Compound & System & Method & Remark & Adsorption energy for molecular (undissociated) adsorption, negative if favorable [eV] \\
\hline
amorphous SiO$_2$ with 4.1 OH per 100 Å² of surface & bis(diethylamino)silane adsorbed on a full inhibitor layer of (dimethylamino)trimethylsilane (bound by SiMe3(NMe2) + H* → SiC3H9* + C2H7N; 2.8 per nm²), less one molecule per cell,, lateral cell area: 1.45 nm² & HSE06-D3(BJ)//r2SCAN+rVV10 & not checked against measurements; one patch of a glass that a learned potential made; the slab has a lower form & -0.75 \\